[r²SCAN] TiPdZnAl (F-43m, No. 216), (110)-oriented surface, film thickness 4.4 Å: mean density of states in a window of roughly ±0.2 eV centred on E_F = 1.002 states/eV per atom
[r²SCAN+SOC] CaZrP2 (R3m, No. 160): mean density of states in a window of roughly ±0.2 eV centred on E_F = 0.148 states/eV per atom
[HSE] V9W (P2_1/m, No. 11), (010)-oriented surface, film thickness 6.3 Å: mean density of states in a window of roughly ±0.2 eV centred on E_F = 0.950 states/eV per atom
[HSE] HfTiNbSn (P4mm), (110) surface, 4.9 Å film: mean density of states in a window of roughly ±0.2 eV centred on E_F = 0.616 states/eV per atom
[HISS] Ta2WCu, slab cut parallel to the (110) plane, ca. 9 Å thick, outermost copper exchanged for platinum: mean density of states in a window of roughly ±0.2 eV centred on E_F = 0.601 states/eV per atom
[vdW-DF-cx] Ca3InGa (Cmcm): mean density of states in a window of roughly ±0.2 eV centred on E_F = 0.516 states/eV per atom
[v2-sregTM] TiAl5 (C2/m, No. 12), (010)-oriented surface, film thickness 17.1 Å: mean density of states in a window of roughly ±0.2 eV centred on E_F = 0.568 states/eV per atom
[optPBE-vdW] Fe5Ir4 (I4/mmm, No. 139): mean density of states in a window of roughly ±0.2 eV centred on E_F = 1.366 states/eV per atom, DOS spin polarization near E_F = -5.88 %, maximum local spin moment = 2.448 Bohr magnetons
[vdW-DF] Pd6BBi2 (Fm-3m), (111) surface, 4.8 Å film (remark: doubtful): mean density of states in a window of roughly ±0.2 eV centred on E_F = 0.634 states/eV per atom
[HSE] LaGa3 (C2/m, No. 12), (001)-oriented surface, film thickness 13.9 Å: mean density of states in a window of roughly ±0.2 eV centred on E_F = 0.267 states/eV per atom
[HSE] PdNiIn3 (P-3m1, No. 164), (11-20)-oriented surface, film thickness 8.9 Å: mean density of states in a window of roughly ±0.2 eV centred on E_F = 0.326 states/eV per atom
[vdW-DF3-opt1] SrZn2In (R3m, No. 160), (11-20)-oriented surface, film thickness 4.4 Å: mean density of states in a window of roughly ±0.2 eV centred on E_F = 0.951 states/eV per atom
[r²SCAN+rVV10] Ni2SnSb (Pmmn): mean density of states in a window of roughly ±0.2 eV centred on E_F = 0.494 states/eV per atom
[r²SCAN] SrMg2Zn2 (I4/mmm, No. 139), (100)-oriented surface, film thickness 8.8 Å: mean density of states in a window of roughly ±0.2 eV centred on E_F = 0.684 states/eV per atom
[HSE] TaAs2 (I4/mmm): mean density of states in a window of roughly ±0.2 eV centred on E_F = 0.373 states/eV per atom, mean magnitude of the group velocity on the Fermi surface = 10.43 10⁵ m/s
[r²SCAN+rVV10] Ni3Te2Se4 (C2/m): mean density of states in a window of roughly ±0.2 eV centred on E_F = 0.548 states/eV per atom